DFT results

* Ru$_2$AuAl$_3$(110) (No. 123), film 6.5 angstroms in thickness: MS0 workfunction 4.82 eV
* Ir$_3$Co(11$\bar{2}$0) (No. 166), film 4.0 angstroms in thickness: r2SCAN (remark: doubtful) workfunction 4.76 eV
* ZnIn$_5$Ga$_4$(100) (No. 12), film 8.4 angstroms in thickness: r²SCAN+D3(BJ)-ATM workfunction 4.07 eV
* Sb4Se3Te3 (Immm), (010) surface, 9.1 Å film: LDA workfunction 4.54 eV
* SrSb$_2$(110) (No. 11), film 12.7 angstroms in thickness: optB88-vdW workfunction 4.29 eV
* CaCl2-type platinum(IV) oxide(100), film 6.7 angstroms in thickness: r²SCAN+D3(BJ) workfunction 6.83 eV
* LiRhSe$_2$(10$\bar{1}$0) (No. 164), film 9.8 angstroms in thickness: r2SCAN workfunction 5.30 eV
* zirconium ditelluride (ZrTe$_2$) (No. 166), nanosheet, 2 layers thick: LDA (remark: doubtful) workfunction 5.16 eV
* Ca$_2$Ni$_2$GaC(100) (No. 71), film 6.0 angstroms in thickness: HSE06 workfunction 3.72 eV
* Sc$_5$PSe$_4$(100) (No. 87), film 8.5 angstroms in thickness: PBEsol workfunction 3.07 eV
* TaW$_5$Mo$_6$(001) (No. 71), film 20.1 angstroms in thickness: r²SCAN+SOC workfunction 4.70 eV
* Fe$_3$As(10$\bar{1}$0) (No. 194), film 4.3 angstroms in thickness: HSE03 (remark: doubtful) workfunction 4.26 eV
* Ti$_2$Ni$_2$Al(100) (No. 127), film 13.4 angstroms in thickness: HSE12s workfunction 3.87 eV
* Ni$_6$In$_2$SnSb(11$\bar{2}$0) (No. 187), film 8.3 angstroms in thickness: MS1 workfunction 4.57 eV
* rock-salt cerium monoxide(001), film 14.8 angstroms in thickness: LDA workfunction 1.42 eV
* Sr$_2$Ag$_2$Ga(100) (No. 15), film 10.0 angstroms in thickness: PBEsol workfunction 2.53 eV
* HfNbN$_2$(110) (No. 57), film 8.0 angstroms in thickness: BEEF-vdW workfunction 3.82 eV
* Rb$_2$Co$_2$NiS$_4$(110) (No. 69), film 4.9 angstroms in thickness: PBEsol workfunction 2.66 eV
* IrAsTe(110) (No. 14), film 13.1 angstroms in thickness: r2SCAN (remark: doubtful) workfunction 4.61 eV
* Ta$_3$Mo, (001)-oriented film, parent-cubic {332} orientation, thickness of about 11 Å, with replacement of the outermost tantalum by hafnium: PBEsol workfunction 3.55 eV
* Ca2LaCu (P4mm), (110) surface, 5.1 Å film: vdW-DF3-opt1 workfunction 2.93 eV
* CaY$_8$(110) (No. 139), film 22.6 angstroms in thickness: r2SCAN workfunction 2.76 eV
* HfNb$_2$TiO$_8$(100) (No. 35), film 10.1 angstroms in thickness: HSE06 workfunction 4.30 eV
* MgSc$_2$Ir, (110)-oriented film, film thickness ~9 Å, plane indexed on the ordered lattice, Co replacing the outermost Ir atoms: optB86b-vdW workfunction 3.64 eV